Simulation summary

AM05 run on trigonal Hf2Ni3Si4 [No. 164] finished: volume = 15.0 Å³ per atom
PBEsol run on orthorhombic Zr2TiBi [No. 63] finished: volume = 21.7 Å³ per atom
PBEsol run on orthorhombic ordered ZrTe0.5Se0.5 [No. 26] finished: volume = 22.0 Å³ per atom
HSE06 run on triclinic ZnTl3AsSe4 [No. 1] finished: volume = 29.4 Å³ per atom